{"compound": "RhH2 + Cl⁺ + 2e⁻ channel in the electron ionization of gas-phase RhH2Cl", "method": "ωB97M-V//ωB97X-D3(BJ)", "remark": "not checked against measurements; a species has a lower, rearranged form", "thermochemical reaction threshold ΔE(0 K) [eV]": 16.07}
{"compound": "F-loss channel giving CF3CHCH⁻ in DEA to gaseous CF3CH=CHF", "system": "parent molecule: (E)-1,3,3,3-tetrafluoropropene", "method": "B2GP-PLYP-D3(BJ)//ωB97X-D3(BJ)", "remark": "not checked against measurements", "thermochemical reaction threshold ΔE(0 K) [eV]": 3.72}
{"compound": "the gas-phase dissociative electron attachment e⁻ + NbOF → NbF + O⁻", "method": "r2SCAN-D4//ωB97X-D3(BJ)", "remark": "not checked against measurements", "thermochemical reaction threshold ΔE(0 K) [eV]": 6.05}
{"compound": "reaction HfCl3(OCH2CF3)(g) + e⁻ → HfCl2(OCH2CF3)(g) + Cl⁻(g)", "method": "ωB97M-V//ωB97X-D3(BJ)", "remark": "not checked against measurements", "thermochemical reaction threshold ΔE(0 K) [eV]": 1.70}
{"compound": "the gas-phase dissociative electron attachment e⁻ + Ru(CO)2(NH3) → Ru(CO)2⁻ + NH3", "method": "B2GP-PLYP-D3(BJ)//ωB97X-D3(BJ)", "remark": "not checked against measurements", "thermochemical reaction threshold ΔE(0 K) [eV]": 0.17}
{"compound": "gas-phase ion-pair formation e⁻ + InMe(OSiH3) → InMe⁺ + SiH3O⁻ + e⁻", "method": "r2SCAN-D4//ωB97X-D3(BJ)", "remark": "not checked against measurements", "thermochemical reaction threshold ΔE(0 K) [eV]": 6.98}
{"compound": "the gas-phase dissociative ionization e⁻ + IrCp(NMe3) → IrCp + NMe3⁺ + 2 e⁻", "method": "PBE0-D3(BJ)//ωB97X-D3(BJ)", "remark": "not checked against measurements", "thermochemical reaction threshold ΔE(0 K) [eV]": 9.32}
{"compound": "gas-phase dissociative ionization e⁻ + AuMe3(PMe3) → AuMe3⁺ + PMe3 + 2 e⁻", "method": "B2GP-PLYP-D3(BJ)//ωB97X-D3(BJ)", "remark": "not checked against measurements", "thermochemical reaction threshold ΔE(0 K) [eV]": 10.02}
{"compound": "gas-phase dissociative ionization e⁻ + HCOOMe → OCH3 + HCO⁺ + 2 e⁻", "system": "parent molecule: methyl formate", "method": "CCSD(T)//ωB97X-D3(BJ)", "thermochemical reaction threshold ΔE(0 K) [eV]": 12.37}
{"compound": "gas-phase dissociative electron attachment e⁻ + dmbd → CH3C(CH2)C(CH)CH3 + H⁻", "system": "parent molecule: 2,3-dimethyl-1,3-butadiene", "method": "r2SCAN-D4//ωB97X-D3(BJ)", "remark": "not checked against measurements", "thermochemical reaction threshold ΔE(0 K) [eV]": 3.85}
{"compound": "the gas-phase ion-pair formation e⁻ + ZrCl4(PMe3) → ZrCl4⁻ + PMe3⁺ + e⁻", "method": "ωB97M-V//ωB97X-D3(BJ)", "remark": "not checked against measurements", "thermochemical reaction threshold ΔE(0 K) [eV]": 7.12}
{"compound": "gas-phase dissociative ionization e⁻ + ZrMeF2 → ZrMeF + F⁺ + 2 e⁻", "method": "r2SCAN-D4//ωB97X-D3(BJ)", "remark": "not checked against measurements; a ground state's spin is unsure", "thermochemical reaction threshold ΔE(0 K) [eV]": 24.44}